Within DFT-HSE06, Cd2Hg4Zn6Te9Se3 (Fmm2) (remark: doubtful: it includes the strain energy of another functional's geometry) is found to have an E_mix (ref. CdHg2Zn3Se6 and CdHg2Zn3Te6, both Pmm2) of 3.233 meV/atom.